Simulation summary

- clean GaN(11-20), reaction AsH3(g) → AsH2* + H* (dissociative adsorption; AsH2 goes to the Ga atom and H to the N atom) at two bonded surface atoms (bare Ga and bare N), 1.14 nm² cell: r²SCAN+rVV10 saddle-point distance R(As···Ga) of the bond formed in the reaction 2.80 angstrom, saddle-point distance R(H···N) of the bond formed in the reaction 1.43 angstrom, saddle-point distance R(As···H) of the bond broken in the reaction 1.81 angstrom, transition-state ν_imag (lower bound) 1229 cm^-1